Simulation summary

Calculations on GdPd2Ga3 (P6/mmm) with DFT (r2SCAN) (remark: the magnetic order is undecided) yield a maximum local magnetic moment of 7.09 μ_B, a saturation magnetisation μ_0M_s of 0.00 T, a modulus of the electron spin polarization P(E<sub>F</sub>) of 0.0 % and a min(E<sub>non</sub>-FM) − E<sub>FM</sub> of -3 meV per magnetic atom.
Calculations on BaMgGe (#129) with DFT (r2SCAN) yield a ΔH<sub>f</sub> of -0.6 eV atom⁻¹.
With DFT (PBE), we obtain for Pa2O5 (R-3m) a magnetic moment per atom of 0.0 μB/atom.
Calculations on the (310) surface of Ca3Ir (Pm-3m) with DFT (PBE) yield an electron work function of 2.9 eV.